Calculated properties

According to r2SCAN on HSE06 geometries, the As_Ga–Sn_Ga pair in zincblende gallium arsenide (charge 0, spin 1/2, about Cs symmetry, nucleus: As with 3 Ga at 2.44 to 2.45 Å and 1 As at 2.51 Å, 2.51 Å from the atom with the most spin) (remark: the isotropic part lacks core polarization; in a test radical the isotropic part was over 25% off the all-electron value) has an isotropic hyperfine coupling to arsenic-75 of 96.3 MHz and a ⁷⁵As anisotropic hyperfine constant b (A∥ = a + 2b) of 31.5 MHz.